DFT results

* CaHg2TiCl6 (Fm-3m): r2SCAN+rVV10 magnetic moment per atom 0.0 Bohr magnetons per atom